DFT results

formula & symmetry & case & experimental value & theory & result \\
\hline
InRh$_3$S$_6$ & I4$_1$/amd & - & - & r2SCAN+rVV10 & net magnetic moment μ 0.00 Bohr magnetons per atom \\
LaN$_2$O$_4$SrTaZr & Pc & - & - & HSE06 & high-frequency dielectric constant ε$_∞$ 5.57; lowest optical phonon frequency ω$_{opt}$(Γ) 59 cm⁻¹; wavenumber of the highest vibrational mode at the Brillouin zone center with TO–LO splitting 965 cm⁻¹ \\
O$_4$SiZn$_2$ & R$\bar{3}$ & - & - & PBEsol & net magnetic moment μ 0.00 Bohr magnetons per atom \\
Mo$_2$O$_3$(0001) surface & R$\bar{3}$c & - & - & r2SCAN+U & IP 4.66 eV \\
Be$_2$Cs$_4$GeSnTe$_8$ & F222 & - & - & r2SCAN+rVV10 & crystallographic density D$_x$ 4.60 g/cc; energy above the convex hull of competing phases 42 meV per atom; E$_{coh}$ per atom 3.10 eV/atom \\
AuCu$_2$ & Cmmm & start: PBEsol & - & G0W0 from PBEsol & excited-electron lifetime at 2 eV from one-shot GW on top of PBEsol 15.1 fs; PBEsol+G₀W₀ inelastic mean free path (IMFP) of 2 eV electrons 19.6 nm; quasihole lifetime at 2 eV from one-shot GW on top of PBEsol 15.4 fs; hole inelastic mean free path at 2 eV (G0W0 on top of PBEsol) 2.5 nm; PBEsol+G₀W₀ inelastic mean free path (IMFP) of 5 eV electrons 3.8 nm \\
Rb3Ca2W2O8(AsO4) & C2/c & - & - & r²SCAN & formation enthalpy -2.47 eV/atom \\
P$_4$V & C2/c & - & - & r²SCAN & shear modulus 62 GPa; modulus of elasticity 148 GPa \\
CdP$_2$Si chalcopyrite & - & - & band gap = 2.2 eV (chalcopyrite, 298 K) & DD-RSH-CAM with spin-orbit coupling & calculated electronic band gap 2.05 eV \\
Ba2ScSbO6 & Fm-3m & (100) surface & - & r²SCAN & γ$_{surf}$ 1.23 J m⁻² \\
Be$_4$MgSSe$_4$ & R3m & - & - & HSE06 & calculated min. direct gap 4.57 eV \\
Co$_4$O$_9$Rh$_2$ & P$\bar{3}$c1 & - & - & r²SCAN & incompressibility 268 GPa \\
Tl2Ta3NbO11 & C2/c & - & - & G0W0 from r2SCAN, before the exciton & calculated G0W0 band gap without excitonic effects 3.39 eV \\
Au$_3$Bi$_4$La$_3$ & I$\bar{4}$3d & temperature: 900, bands: hse06, carriers: holes, doping: 19 & - & perturbation theory (r2SCAN) & ε$_∞$ (AMSET input) 28.9 \\
NaO$_3$V(10$\bar{1}$4) surface & R3c & - & - & r2SCAN+rVV10 & γ$_{surf}$ 0.69 J m⁻² \\
CsInSb$_4$ & C2 & - & - & r2SCAN+rVV10 & crystallographic density D$_x$ 5.06 g/cc; energy above the convex hull of competing phases 36 meV per atom; E$_{coh}$ per atom 2.72 eV/atom \\
N$_4$ScZr$_4$ & I4/m & - & - & r2SCAN with the coupling to phonons & electronic heat capacity coefficient calculated with r2SCAN, after any correction for spin-orbit interaction 14.67 mJ/(mol K²) \\
BIrNa$_3$ & P4/nmm & - & - & r²SCAN & crystallographic density D$_x$ 3.62 g/cc; energy above the convex hull of competing phases 40 meV per atom; E$_{coh}$ per atom 3.47 eV/atom; Fermi-level density of states 0.29 per eV per atom \\
CuNi5S4 & C2 & spin-orbit: if heavy & - & r²SCAN & r2SCAN resistivity of a square wire of width 8 nm at 300 K, including any spin-orbit correction 46.1 micro-ohm cm \\
AsCuGeTe & P2$_1$/c & - & - & r2SCAN+rVV10 & net magnetic moment μ 0.00 Bohr magnetons per atom \\
Mo$_2$TcU$_8$V & Pmmm & - & - & r2SCAN+rVV10 & shear modulus 100 GPa; modulus of elasticity 257 GPa \\
ClOSb & R$\bar{3}$ & - & ClOSb (P21/c): formation enthalpy = -374 kJ/mol (298.15 K) & optB88-vdW & formation enthalpy -1.30 eV/atom \\
Al$_3$Be & Pm$\bar{3}$m & spin-orbit: if heavy & - & r2SCAN with the coupling to phonons & electronic heat capacity coefficient calculated with r2SCAN, after any correction for spin-orbit interaction 5.46 mJ/(mol K²) \\
Cs2Co2PtTe6 & P21/c & (100) surface, no spin & - & PBEsol & IP 1.04 eV \\
MoW$_5$(10$\bar{1}$4) surface & P$\bar{3}$m1 & - & - & r2SCAN+rVV10 & γ$_{surf}$ 4.00 J m⁻² \\
Au$_3$HP$_4$Si$_4$ & P3m1 & - & - & r²SCAN & shear modulus 29 GPa; modulus of elasticity 75 GPa \\
HfN$_2$Zr & R$\bar{3}$m & - & - & r²SCAN & average volume per atom 11.8 A^3/atom \\
Cu$_4$S$_5$Si & I$\bar{4}$ & - & - & r2SCAN, from the optical spectrum & Drude plasma frequency 2.65 eV \\
Be$_3$Fe$_6$Ga$_2$Si$_5$(112) surface & P4/mmm & - & - & PBEsol & work function 4.84 eV \\
NiO$_2$ & Pnma & - & - & r2SCAN+U+rVV10, without spin-orbit coupling, at 300 K & DOS effective mass of electrons m$_{de}$ 2.39 m0; density of states effective mass of holes m$_{dh}$ 6.85 m0 \\
O$_8$SnTi$_3$ & Immm & - & - & r²SCAN & average volume per atom 10.8 A^3/atom \\
La2PbSe & I41/amd & - & - & r2SCAN+rVV10 & net magnetic moment μ 0.00 Bohr magnetons per atom \\